DFT results

DFT (r2SCAN) gives TiNiCu in I4mm, tetragonal a mean density of states in a window of roughly ±0.2 eV centred on EF of 0.404 states/eV per atom and an average Fermi velocity of 3.999 10⁵ m/s.